Computed values

C₁₆H₁₀ZnN₄S₄ in No. 5 was studied in LDA, where its hole mass (harmonic mean over directions) equals 4.278 m_e. silver aluminium sulfide in No. 160 was studied in r²SCAN, where its hole mass (harmonic mean over directions) equals 0.657 m_e and its median energy of the optical transitions equals 6.344 eV. Within PBEsol, ZnHg₃Mg₂S₆ in No. 156 is found to have a hole mass (harmonic mean over directions) of 0.267 m_e, a shear modulus (Hill average) of 17.47 GPa, a Young's modulus (Hill average) of 47.83 GPa, an elastic constant C11 of 84.16 GPa and an elastic constant C12 of 51.21 GPa. TaAl₂LiO₆ in No. 148 was studied in r²SCAN, where its hole mass (harmonic mean over directions) equals 1.874 m_e.